Crystal; Space group; Case; Theory; Result
ordered Cs0.5Rb0.5Mg0.5Cd0.5Sb; Pmm2, no. 25; 1 + 1 superlattice; HSE; "direction-averaged hole mass m_h (harmonic mean) 0.400 m₀; VRH shear modulus G 11.89 GPa; Young's modulus (Voigt–Reuss–Hill average) 29.36 GPa; maximum zone-centre vibrational frequency of the computational cell 229.3 cm-1; Voigt-Reuss-Hill Poisson ratio ν_VRH 0.234; isotropic aggregate V_P 2.724 km s⁻¹"
Pb3SeSI2; P2/m; 2 + 2 superlattice; r²SCAN; direction-averaged hole mass m_h (harmonic mean) 0.459 m₀